First-principles data

Ti(OMe)4 adsorbed on Si(100)-(2×1), with one H on each dimer atom, intact molecule, surface coverage 0.85 nm^-2
functional: r²SCAN+rVV10
net Bader charge on the adsorbate: -0.03 e
vacuum level shift on adsorption: -0.21 eV

CH2OH on CO-precovered Rh(111) (6.0 CO/nm²), 1.01 nm² of surface per periodic cell
functional: rev-vdW-DF2
net Bader charge on the adsorbate: 0.04 e
work function change on adsorption: -0.44 eV
highest harmonic wavenumber of the adsorbate: 3401 cm-1

2,2,6,6-tetramethyl-3,5-heptanedione (enol) adsorbed on β-Si3N4(0001) with 6.0 NH2 and 6.0 NH per nm², coverage 0.67 per nm², intact
functional: r²SCAN+rVV10
net Bader charge on the adsorbate: -0.01 e
vacuum level shift on adsorption: -0.07 eV

SF6 adsorbed on hydroxylated monoclinic HfO2(-111), with 2.3 terminal OH and 2.3 bridging OH per nm², coverage 0.76 per nm², intact
functional: r²SCAN+rVV10
net Bader charge on the adsorbate: -0.03 e
vacuum level shift on adsorption: -0.18 eV